According to SevenNet-0 (machine-learned potential), cesium sodium arsenide (CsNa₂As) [R3m, No. 160] has a formation energy from the elements of -0.4 eV/atom. According to r2SCAN+D3(BJ), MgSnO2 [Imma] has a formation energy from the elements of -1.9 eV/atom. At the r2SCAN+D3(BJ) level, copper tin zinc oxide (CuSn₃Zn₂O₆) [Cmm2, No. 35] shows a formation energy from the elements of -1.2 eV/atom. At the PBEsol level, CdMg₇S₆Se₂ [P3m1, No. 156] shows a formation energy from the elements of -1.3 eV/atom. At the vdW-DF-cx level, lithium scandium arsenide (Li₃ScAs₂) [P3̄m1, No. 164] (remark: doubtful: it includes the strain energy of another functional's geometry) shows a formation energy from the elements of -0.9 eV/atom. At the r²SCAN level, BiSb₃Te₆ [C2/c, No. 15] (remark: doubtful: it includes the strain energy of another functional's geometry) shows a formation energy from the elements of 0.0 eV/atom. According to PET-OMat-S (machine-learned potential), InAu2Sb3 [Imm2] has a formation energy from the elements of 0.0 eV/atom. According to HSE06, intermetallic MoRh₅ [Cmmm, No. 65] has a formation energy from the elements of -0.2 eV/atom.